First-principles data

1. the reaction CH3CH2OH* → CH3CH2O* + H* on Ir(111) precovered with 11.6 F per nm², 1.03 nm² cell: harmonic transition-state theory on RPBE//rev-vdW-DF2 decadic logarithm of the forward rate coefficient in s⁻¹ at 200 °C -0.1, decadic logarithm of the forward rate coefficient in s⁻¹ at 300 °C 2.3, decadic logarithm of the forward rate coefficient in s⁻¹ at 400 °C 3.9, 300 °C reverse rate constant per site at unit coverages, log10(k/s⁻¹) 6.6
2. MoSi$_2$(110) surface step SiH$_2$Cl(a) → SiH$_2$(a) + Cl(a) (tetragonal phase, Mo/Si-terminated): harmonic transition-state theory on RPBE//rev-vdW-DF2 decadic logarithm of the forward rate coefficient in s⁻¹ at 200 °C 10.6, decadic logarithm of the forward rate coefficient in s⁻¹ at 300 °C 10.9, decadic logarithm of the forward rate coefficient in s⁻¹ at 400 °C 11.1, 300 °C reverse rate constant per site at unit coverages, log10(k/s⁻¹) 7.4
3. SiF$_2$CH$_3$* → CH$_3$* + SiF$_2$* on W(110): harmonic transition-state theory on r2SCAN+rVV10//rev-vdW-DF2 (remark: the same calculation in rev-vdW-DF2 missed its lab check on barriers) decadic logarithm of the forward rate coefficient in s⁻¹ at 200 °C 6.6, decadic logarithm of the forward rate coefficient in s⁻¹ at 300 °C 7.6, decadic logarithm of the forward rate coefficient in s⁻¹ at 400 °C 8.3, 300 °C reverse rate constant per site at unit coverages, log10(k/s⁻¹) 4.4
4. dissociation of SiHOCH(CH$_2$N(CH$_3$)$_2$)(CH$_3$)* into SiOCH(CH$_2$N(CH$_3$)$_2$)(CH$_3$)* and H* on Ni-terminated δ-Ni$_2$Si(100) (cell axes b < a < c): harmonic transition-state theory on rev-vdW-DF2 (remark: this method missed its lab check on barriers; no saddle, as the path falls straight to the products) decadic logarithm of the forward rate coefficient in s⁻¹ at 200 °C 10.9, decadic logarithm of the forward rate coefficient in s⁻¹ at 300 °C 11.3, decadic logarithm of the forward rate coefficient in s⁻¹ at 400 °C 11.6, 300 °C reverse rate constant per site at unit coverages, log10(k/s⁻¹) 10.3